DFT results

Within PBE0@PBE, a 2D sheet of gallium telluride (GaTe) (with the lattice vectors of GaSe) is found to have an ionization potential of 5.12 eV.
A 2D sheet of ordered WS₀.₅Se₁.₅ (in-plane uniaxial ε = +1.6%, ⊥ shortest lattice translation) was studied in TPSS (remark: doubtful), where its ionization potential equals 5.45 eV.
A 2D sheet of CdZnP₂S₆ (in-plane εxx = εyy = +2%) was studied in HSE06 hybrid DFT, where its ionization potential equals 7.01 eV.
A 2D sheet of Sb₂SeTe₂ (in-plane εxx = εyy = +1.5%) was studied in r2SCAN meta-GGA (remark: doubtful), where its ionization potential equals 5.71 eV.
Within WC, a 2D sheet of tin monoxide (SnO) (in-plane uniaxial ε = +2%, ⊥ shortest lattice translation) is found to have an ionization potential of 5.46 eV.
Within HSE06 hybrid DFT, a sheet of Mo2S3Se (remark: doubtful) is found to have an ionization potential of 5.98 eV.
Within rSCAN, a sheet of PbZrBr6 (+1.5% biaxial strain in its plane) is found to have an ionization potential of 7.41 eV.
Within HSEsol, a sheet of PtS2 is found to have an ionization potential of 7.09 eV.
Within DFT (PBEsol), a 2D sheet of GeBi₂Se₂Te₂ (remark: doubtful) is found to have an ionization potential of 5.75 eV.
A 2D sheet of GeSb₂Se₂Te₂ (uniaxially strained by +0.75% along a shortest lattice vector) was studied in rVV10 (remark: doubtful), where its ionization potential equals 5.97 eV.
A 2D sheet of BiSbI₆ (uniaxially strained by +2% along a shortest lattice vector) was studied in DFT-LDA, where its ionization potential equals 6.18 eV.
Within HSE03, a 2D sheet of ZnSn₂O₃ is found to have an ionization potential of 5.63 eV.